Relaxed structures from a DFT study of the etch step (*Si)3Si(OH) + H2O(g) + NH3(g) → (*Si)2Si(OH)2 + *SiH + NH3(g) (H2O breaking the Si-Si back bond, with NH3 as the proton's relay) on Si(111), with one H on each top Si atom

They can include metastable forms, forms that only their symmetry keeps from distorting, and reference structures, such as a clean host or a free molecule. Many lattices were held, and may come from another functional. Learned potentials proposed many of the starting structures, and made any amorphous part.

A slab (23 H, 1 N, 2 O and 54 Si atoms), relaxed in r2SCAN+rVV10 with the first 27 atoms held:
80
Lattice="11.531 0 0 -5.7655 9.9861 0 0 0 27.5" pbc="T T F"
H 1.922 1.11 6
H 5.765 1.11 6
H 9.609 1.11 6
H 0 4.438 6
H 3.844 4.438 6
H 7.687 4.438 6
H -1.922 7.767 6
H 1.922 7.767 6
H 5.766 7.767 6
Si 1.922 1.11 7.496
Si 5.765 1.11 7.496
Si 9.609 1.11 7.496
Si 0 4.438 7.496
Si 3.844 4.438 7.496
Si 7.687 4.438 7.496
Si -1.922 7.767 7.496
Si 1.922 7.767 7.496
Si 5.766 7.767 7.496
Si 0 0 8.28
Si 3.844 0 8.28
Si 7.687 0 8.28
Si -1.922 3.329 8.28
Si 1.922 3.329 8.28
Si 5.766 3.329 8.28
Si -3.844 6.657 8.28
Si 0 6.657 8.28
Si 3.844 6.657 8.28
Si 3.844 0.001 10.628
Si 7.688 0 10.628
Si 1.924 3.328 10.628
Si 5.765 3.327 10.629
Si 9.608 3.327 10.628
Si 0.002 6.656 10.628
Si 3.844 6.656 10.628
Si 7.686 6.654 10.626
Si -5.764 9.985 10.626
Si 0.002 2.218 11.41
Si 3.844 2.22 11.419
Si 7.687 2.218 11.417
Si -1.921 5.546 11.41
Si 1.925 5.545 11.415
Si 5.764 5.545 11.413
Si -3.841 8.872 11.408
Si 0.001 8.876 11.409
Si 3.846 8.876 11.411
Si 0.002 2.216 13.76
Si 3.848 2.231 13.773
Si 7.685 2.219 13.768
Si -1.924 5.543 13.759
Si 1.941 5.537 13.767
Si 5.765 5.543 13.762
Si -3.844 8.868 13.756
Si 0.001 8.88 13.758
Si 3.85 8.875 13.76
Si 1.927 1.1 14.508
Si 5.764 1.107 14.529
Si 9.61 1.108 14.521
Si 0.004 4.44 14.51
Si 7.688 4.439 14.528
Si -1.917 7.763 14.516
Si 1.923 7.765 14.506
Si 5.768 7.761 14.523
Si 3.865 4.444 14.586
H 1.912 1.061 16.005
H 5.77 1.093 16.024
H 9.618 1.106 16.017
H -0.016 4.436 16.008
H 7.698 4.443 16.023
H -1.915 7.763 16.013
H 1.92 7.794 16.003
H 5.772 7.772 16.018
O 3.957 4.511 16.221
H 3.338 3.941 16.755
H 1.547 2.714 17.336
H 2.309 6.221 17.734
O 2.222 3.251 17.763
H 0.687 6.274 17.876
H 1.789 4.116 18.007
N 1.523 5.846 18.259
H 1.618 6.174 19.214

A slab (23 H, 1 N, 2 O and 54 Si atoms), relaxed in r2SCAN+rVV10 with the first 27 atoms held:
80
Lattice="11.531 0 0 -5.7655 9.9861 0 0 0 27.5" pbc="T T F"
H 1.922 1.11 6
H 5.765 1.11 6
H 9.609 1.11 6
H 0 4.438 6
H 3.844 4.438 6
H 7.687 4.438 6
H -1.922 7.767 6
H 1.922 7.767 6
H 5.766 7.767 6
Si 1.922 1.11 7.496
Si 5.765 1.11 7.496
Si 9.609 1.11 7.496
Si 0 4.438 7.496
Si 3.844 4.438 7.496
Si 7.687 4.438 7.496
Si -1.922 7.767 7.496
Si 1.922 7.767 7.496
Si 5.766 7.767 7.496
Si 0 0 8.28
Si 3.844 0 8.28
Si 7.687 0 8.28
Si -1.922 3.329 8.28
Si 1.922 3.329 8.28
Si 5.766 3.329 8.28
Si -3.844 6.657 8.28
Si 0 6.657 8.28
Si 3.844 6.657 8.28
Si 0 0 10.627
Si 3.846 -0.001 10.626
Si 7.687 0.001 10.628
Si 1.925 3.326 10.629
Si 5.768 3.326 10.629
Si 9.608 3.325 10.629
Si -3.842 6.655 10.627
Si 0.005 6.651 10.626
Si 3.846 6.655 10.628
Si 0.001 2.218 11.414
Si 3.848 2.218 11.415
Si 7.687 2.217 11.424
Si -1.919 5.545 11.407
Si 1.929 5.542 11.417
Si 5.767 5.545 11.412
Si -3.842 8.875 11.407
Si 0.001 8.87 11.405
Si 3.844 8.876 11.41
Si 0.001 2.218 13.765
Si 3.848 2.223 13.767
Si 7.682 2.216 13.779
Si -1.92 5.541 13.754
Si 1.93 5.539 13.769
Si 5.756 5.537 13.763
Si -3.841 8.878 13.755
Si 0.002 8.87 13.752
Si 3.838 8.877 13.758
Si 1.926 1.108 14.52
Si 5.761 1.093 14.526
Si 9.61 1.108 14.525
Si 0.002 4.438 14.525
Si 7.69 4.443 14.523
Si -1.921 7.761 14.51
Si 1.921 7.76 14.52
Si 5.766 7.766 14.5
Si 3.839 4.434 14.573
H 5.758 1.048 16.017
H 1.921 1.094 16.017
H 9.616 1.099 16.021
H -0.013 4.44 16.02
H 7.715 4.465 16.017
H -1.925 7.761 16.008
H 1.917 7.775 16.017
H 5.77 7.795 15.999
O 3.775 4.483 16.219
H 4.421 3.911 16.71
O 5.679 3.249 17.621
H 5.078 6.124 17.73
H 6.696 6.298 17.756
H 5.878 4.134 18.037
H 5.407 2.662 18.333
N 5.916 5.885 18.257
H 5.855 6.353 19.154

A slab (23 H, 1 N, 2 O and 54 Si atoms), relaxed in r2SCAN+rVV10 with the first 27 atoms held:
80
Lattice="11.531 0 0 -5.7655 9.9861 0 0 0 27.5" pbc="T T F"
H 1.922 1.11 6
H 5.765 1.11 6
H 9.609 1.11 6
H 0 4.438 6
H 3.844 4.438 6
H 7.687 4.438 6
H -1.922 7.767 6
H 1.922 7.767 6
H 5.766 7.767 6
Si 1.922 1.11 7.496
Si 5.765 1.11 7.496
Si 9.609 1.11 7.496
Si 0 4.438 7.496
Si 3.844 4.438 7.496
Si 7.687 4.438 7.496
Si -1.922 7.767 7.496
Si 1.922 7.767 7.496
Si 5.766 7.767 7.496
Si 0 0 8.28
Si 3.844 0 8.28
Si 7.687 0 8.28
Si -1.922 3.329 8.28
Si 1.922 3.329 8.28
Si 5.766 3.329 8.28
Si -3.844 6.657 8.28
Si 0 6.657 8.28
Si 3.844 6.657 8.28
Si 7.689 0.007 10.632
Si 1.92 3.327 10.624
Si 5.773 3.324 10.632
Si 9.604 3.325 10.631
Si -0.002 6.661 10.623
Si 3.845 6.657 10.625
Si 7.686 6.656 10.63
Si -5.765 9.984 10.626
Si -1.921 9.984 10.627
Si 0 2.218 11.408
Si 3.844 2.22 11.402
Si -1.919 5.547 11.407
Si 1.921 5.547 11.396
Si 5.761 5.543 11.413
Si -3.843 8.875 11.415
Si 0.004 8.879 11.412
Si 3.844 8.875 11.409
Si 7.69 2.219 11.452
Si 3.848 2.22 13.748
Si 1.922 5.551 13.741
Si -0.002 2.214 13.755
Si 7.695 2.218 13.82
Si 5.774 5.548 13.766
Si -1.92 5.55 13.754
Si -3.84 8.875 13.767
Si 0.003 8.883 13.761
Si 3.847 8.879 13.756
Si 1.926 1.113 14.512
Si 5.757 1.109 14.54
Si 9.625 1.099 14.547
Si 0.004 4.436 14.508
Si 3.844 4.443 14.514
Si 7.699 4.451 14.539
Si -1.914 7.766 14.519
Si 1.925 7.767 14.514
Si 5.765 7.768 14.524
H 1.928 1.125 16.01
H 5.697 1.079 16.032
H 9.69 1.059 16.034
H 0.017 4.438 16.006
H 7.719 4.533 16.025
H -1.914 7.76 16.016
H 1.924 7.76 16.011
H 5.767 7.77 16.02
O 3.874 4.483 16.193
H 3.073 4.157 16.619
O 7.877 2.321 17.474
H 5.415 4.502 17.607
H 7.232 2.979 17.83
H 7.613 1.481 17.857
N 6.142 4.395 18.313
H 6.719 5.229 18.27
H 5.687 4.402 19.219

A slab (23 H, 1 N, 2 O and 54 Si atoms), relaxed in r2SCAN+rVV10 with the first 27 atoms held:
80
Lattice="11.531 0 0 -5.7655 9.9861 0 0 0 27.5" pbc="T T F"
H 1.922 1.11 6
H 5.765 1.11 6
H 9.609 1.11 6
H 0 4.438 6
H 3.844 4.438 6
H 7.687 4.438 6
H -1.922 7.767 6
H 1.922 7.767 6
H 5.766 7.767 6
Si 1.922 1.11 7.496
Si 5.765 1.11 7.496
Si 9.609 1.11 7.496
Si 0 4.438 7.496
Si 3.844 4.438 7.496
Si 7.687 4.438 7.496
Si -1.922 7.767 7.496
Si 1.922 7.767 7.496
Si 5.766 7.767 7.496
Si 0 0 8.28
Si 3.844 0 8.28
Si 7.687 0 8.28
Si -1.922 3.329 8.28
Si 1.922 3.329 8.28
Si 5.766 3.329 8.28
Si -3.844 6.657 8.28
Si 0 6.657 8.28
Si 3.844 6.657 8.28
Si -1.922 3.328 10.628
Si 1.919 3.33 10.626
Si 5.769 3.331 10.628
Si 0.001 6.657 10.628
Si 3.844 6.66 10.631
Si 7.685 6.655 10.63
Si -1.918 9.982 10.621
Si 1.926 9.984 10.63
Si 5.762 9.984 10.628
Si 0 2.217 11.411
Si 3.844 2.218 11.391
Si 7.689 2.217 11.415
Si -1.922 5.547 11.414
Si 1.925 5.547 11.413
Si 5.761 5.547 11.426
Si -3.841 8.879 11.402
Si 0.003 8.876 11.411
Si 3.845 8.875 11.431
Si 3.85 2.213 13.733
Si -3.839 8.876 13.745
Si -0.002 2.219 13.761
Si 7.691 2.215 13.766
Si -1.92 5.548 13.765
Si 1.929 5.551 13.765
Si 5.767 5.556 13.786
Si 0.011 8.871 13.758
Si 3.844 8.872 13.787
Si 1.927 1.109 14.503
Si 5.766 1.104 14.515
Si 9.613 1.108 14.535
Si 0.006 4.438 14.52
Si 3.848 4.421 14.524
Si 7.692 4.435 14.525
Si -1.918 7.771 14.514
Si 1.921 7.765 14.549
Si 5.781 7.781 14.537
H 1.942 1.116 16.002
H 5.749 1.109 16.011
H 9.615 1.124 16.029
H 0.005 4.433 16.017
H 7.713 4.429 16.022
H -1.929 7.774 16.012
H 1.883 7.769 16.038
H 5.837 7.811 16.024
O 3.897 4.389 16.202
H 3.356 3.713 16.624
H 3.745 6.106 17.192
O 3.871 6.957 17.631
H 7.389 6.803 17.861
H 4.79 6.889 17.959
H 6.642 5.377 18.088
N 6.645 6.349 18.381
H 6.917 6.362 19.358

A slab (20 H, 2 O and 54 Si atoms), relaxed in r2SCAN+rVV10 with the first 27 atoms held:
76
Lattice="11.531 0 0 -5.7655 9.9861 0 0 0 27.5" pbc="T T F"
H 1.922 1.11 6
H 5.765 1.11 6
H 9.609 1.11 6
H 0 4.438 6
H 3.844 4.438 6
H 7.687 4.438 6
H -1.922 7.767 6
H 1.922 7.767 6
H 5.766 7.767 6
Si 1.922 1.11 7.496
Si 5.765 1.11 7.496
Si 9.609 1.11 7.496
Si 0 4.438 7.496
Si 3.844 4.438 7.496
Si 7.687 4.438 7.496
Si -1.922 7.767 7.496
Si 1.922 7.767 7.496
Si 5.766 7.767 7.496
Si 0 0 8.28
Si 3.844 0 8.28
Si 7.687 0 8.28
Si -1.922 3.329 8.28
Si 1.922 3.329 8.28
Si 5.766 3.329 8.28
Si -3.844 6.657 8.28
Si 0 6.657 8.28
Si 3.844 6.657 8.28
Si 3.839 0.035 10.645
Si -1.91 3.319 10.626
Si 1.928 3.336 10.63
Si 5.77 3.326 10.643
Si 3.84 6.649 10.63
Si 7.654 6.644 10.646
Si -0.053 6.688 10.581
Si -5.752 9.979 10.628
Si 1.936 9.98 10.626
Si 1.855 5.586 11.302
Si 0.017 2.211 11.413
Si 7.7 2.211 11.411
Si -1.931 5.542 11.387
Si -3.831 8.87 11.421
Si 0 8.887 11.387
Si 3.86 8.867 11.413
Si 3.853 2.256 11.49
Si 5.737 5.522 11.489
Si 1.868 5.581 13.609
H 3.164 4.838 13.694
Si -1.829 5.53 13.724
Si 0.063 8.814 13.723
Si 0.055 2.187 13.764
Si 7.736 2.189 13.758
Si 3.899 8.848 13.764
Si -3.8 8.854 13.772
Si 3.915 2.188 13.873
Si 5.826 5.505 13.873
Si 5.84 1.01 14.509
Si 9.66 1.082 14.522
Si 0.07 4.407 14.502
Si 7.814 4.426 14.494
Si -1.866 7.738 14.508
Si 1.983 7.725 14.5
Si 1.968 1.076 14.561
Si 5.819 7.748 14.561
Si 4.391 4.123 15.17
H 5.891 0.944 16.003
H 9.646 1.09 16.018
H 7.891 4.41 15.992
H 0.073 4.471 15.992
O 3.133 4.814 16.008
H -1.85 7.728 16.003
H 1.932 7.686 15.991
H 1.907 1.054 16.055
H 5.807 7.811 16.055
H 6.152 3.294 16.397
O 5.257 3.63 16.502
H 3.281 4.759 16.959

A slab (23 H, 1 N, 2 O and 54 Si atoms), relaxed in r2SCAN+rVV10 with the first 27 atoms held:
80
Lattice="11.531 0 0 -5.7655 9.9861 0 0 0 27.5" pbc="T T F"
H 1.922 1.11 6
H 5.765 1.11 6
H 9.609 1.11 6
H 0 4.438 6
H 3.844 4.438 6
H 7.687 4.438 6
H -1.922 7.767 6
H 1.922 7.767 6
H 5.766 7.767 6
Si 1.922 1.11 7.496
Si 5.765 1.11 7.496
Si 9.609 1.11 7.496
Si 0 4.438 7.496
Si 3.844 4.438 7.496
Si 7.687 4.438 7.496
Si -1.922 7.767 7.496
Si 1.922 7.767 7.496
Si 5.766 7.767 7.496
Si 0 0 8.28
Si 3.844 0 8.28
Si 7.687 0 8.28
Si -1.922 3.329 8.28
Si 1.922 3.329 8.28
Si 5.766 3.329 8.28
Si -3.844 6.657 8.28
Si 0 6.657 8.28
Si 3.844 6.657 8.28
Si 0 -0.001 10.627
Si 3.845 -0.001 10.627
Si 7.688 0.005 10.63
Si 1.923 3.324 10.625
Si 5.769 3.327 10.631
Si 9.605 3.326 10.63
Si 0 6.658 10.62
Si 3.849 6.658 10.627
Si 7.686 6.655 10.63
Si -0.001 2.218 11.411
Si 3.847 2.22 11.412
Si 7.687 2.219 11.435
Si -1.917 5.547 11.403
Si 1.924 5.546 11.39
Si 5.765 5.543 11.425
Si -3.843 8.876 11.413
Si 0.002 8.874 11.406
Si 3.844 8.877 11.413
Si -1.921 5.547 13.748
Si 1.924 5.552 13.733
Si -0.001 2.214 13.76
Si 3.852 2.22 13.763
Si 7.681 2.22 13.795
Si 5.778 5.546 13.784
Si -3.838 8.877 13.763
Si 0.001 8.881 13.75
Si 3.842 8.88 13.763
Si 1.926 1.113 14.518
Si 5.762 1.097 14.545
Si 9.61 1.11 14.535
Si 0.006 4.439 14.502
Si 3.839 4.448 14.522
Si 7.707 4.442 14.545
Si -1.913 7.763 14.513
Si 1.919 7.766 14.512
Si 5.767 7.775 14.522
H 5.738 1.035 16.033
H 1.925 1.118 16.015
H 9.629 1.099 16.03
H 0.022 4.446 16
H 7.758 4.492 16.032
H -1.914 7.757 16.01
H 1.91 7.753 16.008
H 5.77 7.796 16.019
O 3.852 4.506 16.201
H 3.009 4.321 16.628
H 5.261 3.289 17.102
O 6.071 3.043 17.566
H 5.554 6.061 17.802
H 6.354 3.905 17.931
H 7.141 6.392 17.949
N 6.393 5.817 18.321
H 6.245 6.107 19.282
